Computed values

vdW-DF run on MgCd2ZnO4 (space group Pm) finished: calculated band gap = 0.79 eV